DFT-r2SCAN run on CoIn8 in P-62m finished: formation enthalpy = 0.04 eV per atom
DFT-r2SCAN run on Ag5ZnAl2 in Pbam finished: formation enthalpy = -0.03 eV per atom
DFT-r2SCAN run on monoclinic Tl2CrPuS4 in P2/m, #10 finished: formation enthalpy = -1.12 eV per atom
DFT-r2SCAN run on Cs7NaSi8 in Pa-3 finished: formation enthalpy = -0.17 eV per atom